DFT results

1. Mo2NbTaC4 (space group Cm, monoclinic): HISS (remark: doubtful: it includes the strain energy of another functional's geometry) energy of mixing from Ta3NbC4 and NbMo3C4 in the Fmm2 structure 5.276 meV/atom